First-principles data

rev-vdW-DF2 gives Sn5Se7 (space group P-3m1) a V/N of 26 Å^3/atom.